First-principles data

compound	space group	functional	v_t (polycrystal) [km s⁻¹]	elastic Debye temperature θ_D [K]
VNb2B6	R-3m, no. 166	SevenNet-l3i5 (machine-learned potential)	4.930	787.6